Crystal	Symmetry	Case	Theory	Remark	Result
GaAl3B2N6	No. 8	neutral vacant boron site (site 2 of 2), supercell of 36 atoms	LDA	-	total spin magnetic moment of the cell 1 μ_B; max. atomic spin moment ms 0.162 μ_B
Cd2HgTe3	I-4m2	neutral Te vacancy (next to 2 Cd and 2 Hg), 30-atom cell	PBE	-	calculated widest band gap in the vicinity of the Fermi level 0.608 eV; calculated gap between the highest occupied and lowest unoccupied levels 0.608 eV
PbBr2	No. 186	freestanding sheet, 1-layer slab	r2SCAN	-	EA 4.05 eV
LiAuSn	No. 194	(10-10) slab, t_film = 8.2 Å	PBE	-	density of states within about 0.2 eV of the Fermi energy 0.311 states/eV per atom
CdMnTe2	No. 156	-	PBEsol	not the ground state; doubtful: the gap is so narrow that the bands may be inverted	conduction-band effective mass 1.06 mₑ
Fe2Co	No. 69	(010) slab, t_film = 9.9 Å	r2SCAN	-	density of states within about 0.2 eV of the Fermi energy 0.516 states/eV per atom; degree of spin polarisation around EF -54.11 %; max. atomic spin moment ms 2.950 μ_B
Li3PS4	I-42m	(100) surface, 8.4 Å film	HSE06@PBE	-	calculated E_gap 3.03 eV
ScCu3In2O6	C2/m	(010) surface, 4.9 Å film	r²SCAN+D3(BJ)-ATM	-	EA 3.62 eV
Mg3S2Te	No. 157	-	PBE	doubtful: it includes the strain energy of another functional's geometry	E_form -1.21 eV atom⁻¹
ordered In1.5Al0.5O3	No. 146	-	PBEsol	-	conduction-band effective mass 0.21 mₑ
Fe2CoNi	No. 119	(100) slab, t_film = 3.5 Å	PBEsol	-	mean NN distance 2.340 Å; vertical distance between the film's topmost and bottommost nuclei 1.900 Å; minimum distance between any two atoms 2.320 Å
face-centered cubic Al	-	(110) slab, t_film = 7.1 Å	PBEsol	-	density of states within about 0.2 eV of the Fermi energy 0.400 states/eV per atom
CrVO4-III	-	(110) slab, t_film = 4.6 Å	PBE	-	EA 6.16 eV
TiAl4	No. 166	(11-20) slab, t_film = 5.9 Å	r2SCAN	-	surface energy γ 1.24 J m-2
Hf3TiS4Se4	No. 156	neutral vacant selenium site (site 1 of 4), supercell of 48 atoms	PBE+D3(BJ)	doubtful: the moment doesn't fit the electron count, so bands are partly filled on this k-mesh	total spin magnetic moment of the cell 1.223 μ_B; max. atomic spin moment ms 0.105 μ_B
Fe2AsCl	P4mm	-	rev-vdW-DF2	-	density of states within about 0.2 eV of the Fermi energy 0.512 states/eV per atom; mean carrier speed at the Fermi energy 2.831 10⁵ m/s; degree of spin polarisation around EF 16.75 %; max. atomic spin moment ms 2.291 μ_B